DFT results

Calculations on tetragonal ZnSn3O4 (P4mm) with GW (G0W0@r2SCAN) yield a calculated electronic band gap of 1.05 eV.
Calculations on hexagonal MnNi5 (P-62m) (biaxially strained by -1.5% in the (0001) plane) with HSE06 yield a calculated electronic band gap of 0.00 eV.
With PBEsol, we obtain for Ga3N2P (Cmc21) a calculated electronic band gap of 1.81 eV.
With GW (G0W0@r2SCAN), we obtain for monoclinic LiSc2OsO6 (P2_1/c) (biaxially strained by +1% in the (001) plane) a calculated electronic band gap of 1.90 eV.
Calculations on tetragonal Y5LiIn4 (P4/mmm) (uniaxial strain ∥ [100]: +2.4%) with PBEsol yield a calculated electronic band gap of 0.00 eV.
Calculations on triclinic BaCaHgP2 (P1) (P1 ordered phase, 57% dissimilar pairs) with HSE06 yield a calculated electronic band gap of 1.05 eV.
Calculations on LaCuSe (P4/nmm) with PBEsol yield a calculated electronic band gap of 0.00 eV.
Calculations on triclinic C4H12F4O2Se2Sn2 (P-1) (uniaxial strain ∥ [100]: +2.4%) with optB88-vdW yield a calculated electronic band gap of 3.68 eV.
With HSE06, we obtain for trigonal MgHg2Te3 (P-3m1) a calculated electronic band gap of 0.00 eV.
With rev-vdW-DF2, we obtain for orthorhombic Cu2TiSe2Te (Imm2) a calculated electronic band gap of 0.32 eV.
Calculations on monoclinic RuPd5 (C2/m) with PBEsol yield a calculated electronic band gap of 0.00 eV.
With HSE06, we obtain for monoclinic La4Zn4InSn3 (Pm) a calculated electronic band gap of 0.00 eV.
With LDA, we obtain for monoclinic C8H18N2O4 (C2/m) a calculated electronic band gap of 4.77 eV.
With HSE06, we obtain for rhombohedral Pt2AuSn4 (R-3m) a calculated electronic band gap of 0.00 eV.
Calculations on tetragonal Pd2Ni (I4/mmm) (ferromagnetic) with PBEsol+SOC yield a calculated electronic band gap of 0.00 eV.
Calculations on tetragonal ScRuZn5 (P4/mmm) (lattice parameters set to ScRuAl5 values) with PBEsol+DMFT yield a calculated electronic band gap of 0.00 eV.
With r2SCAN, we obtain for orthorhombic Fe4PtPdNi2 (Cmmm) (under 10 GPa pressure) a calculated electronic band gap of 0.00 eV.
Calculations on hexagonal SrNiPdSn (P-6m2) with HSE06 yield a calculated electronic band gap of 0.00 eV.
Calculations on tetragonal WRu5Al4 (P4/mmm) (under 5 GPa pressure) with PBEsol yield a calculated electronic band gap of 0.00 eV.
With LDA, we obtain for MgMnZn (P4/nmm) a calculated electronic band gap of 0.00 eV.
With HSE06, we obtain for Ge3Si3C4 (R3m) a calculated electronic band gap of 0.00 eV.
With HSE06, we obtain for Cd2Zn4Se3S3 (P1) a calculated electronic band gap of 2.34 eV.
With GAM, we obtain for tetragonal Ta5Mn4Ni (P4/mmm) (biaxially strained by +3% in the (001) plane, cell otherwise fixed) a calculated electronic band gap of 0.00 eV.
With HSE12, we obtain for triclinic FeCo3Pd (P-1) (P-1 ordered phase, 62% dissimilar pairs) a calculated electronic band gap of 0.00 eV.
Calculations on tetragonal Nb5Ge3 (I4/mcm) (under 5 GPa pressure) with HSEsol yield a calculated electronic band gap of 0.00 eV. Experimentally, Nb5Ge3 (I4/mcm) at ambient pressure has a band gap of 0 eV (a metal, no gap).
With PBEsol+U, we obtain for trigonal AgScSe2 (P3m1) a calculated electronic band gap of 0.95 eV.
With r2SCAN+rVV10, we obtain for triclinic C4H5BrN2O (P-1) (biaxially strained by -1% in the (001) plane) a calculated electronic band gap of 4.15 eV.
With HSE06, we obtain for orthorhombic ordered Ga0.4Al0.6P0.2As0.8 (Imm2) a calculated electronic band gap of 2.08 eV.
Calculations on rhombohedral Cs2InBiI6 (R3) (strained +2.25% in shear between [1-100] and [0001]) with B3LYP (remark: doubtful: the cells may differ in a second way, such as a distortion that only some of them made, so their differences needn't come from the stated change) yield a calculated electronic band gap of 1.25 eV.
With M05, we obtain for orthorhombic CSe2 (Pbcn) (under 6 GPa pressure) a calculated electronic band gap of 2.36 eV.
With r2SCAN-L, we obtain for tetragonal CeIrAl4Ga2 (P4/mmm) (under 6 GPa pressure) a calculated electronic band gap of 0.00 eV.
Calculations on monoclinic LaAuO2 (P2/c) with HSE06 yield a calculated electronic band gap of 2.11 eV.